HSE06 predicts that Pb3STeSe in C2/m, #12 (+1.2% biaxial strain in the (100) plane) has a theoretical band gap of 0.80 eV.